First-principles data

rutile cell of 16 TiO2 formula units in which carbon replaces 1 of the titanium atoms, stress-free, space group Cm, the ideal rutile cell's axes a ≤ b
functional: PBEsol on r2SCAN+rVV10 geometries
remark: not checked against measurements
mean Z*_aa(Ti): 5.78 e
average Ti Born charge Z* parallel to b: 5.94 e
mean Born effective charge Z*_cc of Ti: 7.10 e
mean Z*_aa(C): 3.44 e
average C Born charge Z* parallel to b: 0.81 e
mean Born effective charge Z*_cc of C: 3.95 e

amorphous In-Zn-O with In:Zn = 5:1, 11 non-hydroxyl O atoms (those within 4 Å of the defect) at interstitial H (charge +1; as a hydroxyl; nearest metals Zn at 2.4 Å, In at 2.6 Å, In at 2.7 Å, In at 2.8 Å and Zn at 2.8 Å)
functional: r²SCAN
remark: not checked against measurements; a learned potential made the glass; without the cell's charged background, about 0.2 eV higher per unit of positive charge
average defect-induced change in the initial-state O 1s binding energy of the same atoms: 0.04 eV

amorphous In-Ga-Zn oxide (In:Ga:Zn = 2:3:1), In atom (bonded to 6 O; 3.26 Å from the defect) at an O vacancy holding two H (charge 0; as two H on metals; the missing O was bonded to 1 In and 2 Ga; nearest metals Ga at 2.0 Å, In at 2.1 Å, Ga at 2.5 Å, In at 3.0 Å and Ga at 3.4 Å)
functional: LAK on r2SCAN geometries
remark: such values missed their lab check, which had only other elements; a learned potential made the glass; the sign means little, as η is near 1
¹¹⁵In nuclear quadrupole coupling constant (C_Q): 180 MHz

HfO2-covered Si(001), O atom (bonded to 3 Hf at 2.00 to 2.17 Å; 2.4 Å from the defect's centre; 7.1 Å into the amorphous HfO2 from the other interface) at an O vacancy (charge 0; 6.6 Å into the amorphous HfO2 from the interface) in a stack
functional: HSE06
remark: one small model of the interface
ground-state IAO charge of O: -0.73 e

six-coordinate site of α-AlF3(01-12), reaction Al(CH3)2* + F* → Al vacancy + AlF(CH3)2(g) at a top Al atom (originally bonded to 6 F), simulation cell with a 1.92 nm² cross-section parallel to the surface
functional: RPBE//r2SCAN+rVV10
remark: not checked against measurements
energy change on desorption of the etch product: 1.95 eV

gas-phase protolysis transition state [Ga(CH3)3···(CH3)3CNH2]‡ leading to Ga((CH3)3CNH)(CH3)2 + CH4, on the singlet potential energy surface
functional: ωB97X-D3(BJ)
length of the forming H–C bond: 1.42 Å
Mayer bond order of the incipient H···C bond: 0.48

OH- and H-covered (10-10) face of AlN (one OH on each topmost aluminum, one H on each topmost nitrogen), etch step *Al + *NH + HCl(g) + H2O(g) → *Al-Cl + *NH-H + H2O(g) (HCl splitting its H-Cl bond over Al and NH, with H2O as the proton's relay), computational cell spanning 0.93 nm² in the surface plane
functional: RPBE//r2SCAN+rVV10
remark: not checked against measurements; a higher saddle may lie on the way; a lower path may exist; the saddle covers only a later part of the step; the surface is metastable, as it has a lower form
activation energy E_a with respect to the adsorbed reactant state: 2.71 eV
transition-state energy minus the sum of the isolated reactant energies: 2.57 eV

additional H atom in a-W2C, in one simulation cell, at the highest saddle point of the most favorable long-range diffusion path, 1.76, 1.78 and 2.08 Å from neighboring W atoms, excluding zero-point energy
functional: RPBE on rescaled r2SCAN geometries
remark: not checked against measurements; for H in metallic glasses such barriers are mostly above the measured ones; a learned potential made the glass
activation energy for permeation per atom relative to H2 gas: 0.87 eV
E_a,diff: 0.71 eV

m-hafnium dioxide, H–Ti complex (H(i)–Ti(Hf)), total spin moment of 1 μB in the 0 charge state and 0 μB in the -1 charge state, with a metastable structure in the 0 charge state
functional: r2SCAN + one-dimensional multiphonon theory with HSE06 coupling
remark: one charge is never the lowest (negative U); one vibration describes it poorly; the host also self-traps holes; other routes probably dominate; such values missed their lab check badly, and real capture can be far faster
hole-capture cross section of the -1 charge state at room temperature, direct multiphonon process: 8.5e-16 cm²

bond-breaking step that turns adsorbed CH3CH into adsorbed CH2CH plus hydrogen adatom on Si/Ti-terminated Ti5Si3(0001)
functional: rev-vdW-DF2
remark: not checked against measurements; the program warned about an electronic state
surface reaction energy ΔE, each adsorbate in its own cell: -1.06 eV

ordered Ga0.5Al0.5Sb (space group P-4m2), substitutional Hf on the Ga site (HfGa), alloy with an ordered atomic arrangement
functional: HSE06
remark: spin-orbit coupling matters here, and is left out; less sure for a partly filled d or f shell; this method missed its lab check
(+1/0) CTL above the VBM: 0.79 eV
(+1/0) CTL below the CBM: 0.30 eV

amorphous oxide with a metal composition of In:Ga:Zn = 2:1:3, In atom (bonded to 6 O at 2.13 to 2.25 Å), defect-free quenched configuration #3
functional: LAK on r2SCAN geometries
remark: such values missed their lab check, which had only other elements; a learned potential made the glass
¹¹⁵In nuclear quadrupole coupling constant (C_Q): 151 MHz

gas-phase formation of AlBrF2 and HF from AlF3 and HBr by protonolysis
functional: transition-state theory with Eckart tunneling on CCSD(T)//ωB97X-D3(BJ)
remark: the same calculation in ωB97M-V missed its lab check on rates; overstated, as the saddle lies below the reactants; its basis overbinds saddles with such heavy atoms, so the barrier is probably too low
log10 rate constant (cm3 molecule-1 s-1, 100 °C, high-P limit): -12.8
log10 rate constant (cm3 molecule-1 s-1, 200 °C, high-P limit): -12.1
log10 rate constant (cm3 molecule-1 s-1, 300 °C, high-P limit): -11.9
log10 rate constant (cm3 molecule-1 s-1, 400 °C, high-P limit): -11.9

rutile GeO2 (space group P42/mnm), Os on Ge's site, charge +2, atom: Ge with 6 O at 1.83 to 1.98 Å, 3.5 Å from the defect
functional: PBEsol ΔSCF on r2SCAN geometries
remark: such values missed their lab check
Ge 2p BE shift vs. pristine crystal: 0.65 eV

one Se atom on free-standing graphene with a trivacancy
functional: transition-state theory on rev-vdW-DF2 on r2SCAN+rVV10 geometries
remark: not checked against measurements; bonds of the sheet break open; only between two bound sites, not for getting free; assumes that the spin changes freely; rough, by a factor of ten or more; no tunnelling
base-10 logarithm of the through-sheet barrier-crossing rate in s⁻¹ (from the landing position, 25 °C): -8.6
base-10 logarithm of the through-sheet barrier-crossing rate in s⁻¹ (from the landing position, 400 °C): 3.3

Ti(CH3)Cl3 adsorbed on Si-terminated C54-TiSi2(111) precovered with 10.3 Cl per nm², 1.36 nm² cell
functional: optB88-vdW//rev-vdW-DF2
remark: the same calculation in rev-vdW-DF2 missed its lab check on clean surfaces; the surface itself rearranges; the layer rearranges into a lower form than its reference; it may split as it lands; an adsorbed state may be short-lived; the layer has a lower arrangement that the search missed; may include a further rebuilding of the surface; it binds differently on the clean surface
coverage-induced change in adsorption energy from the clean surface (positive if weaker): 0.57 eV